Computed values

According to HSE06, Mg on In's site next to a vacancy of In in bixbyite In2O3 (Ia-3) (charge 0, spin 1, on the In site with 6 O at a mean 2.18 Å and the In site with 6 O at a mean 2.19 Å, about C1 symmetry) has a net spin on all the In atoms of 0.00 electrons, a net spin on all the Mg atoms of 0.00 electrons and a net spin on all the O atoms of 2.00 electrons. According to HSE06, indium on a lattice site (InSi) in diamond cubic elemental silicon (charge 0, spin 1/2, about Cs symmetry) (remark: the cell is far too small for this state) has a net spin on all the In atoms of 0.07 electrons and a net spin on all the Si atoms of 0.93 electrons.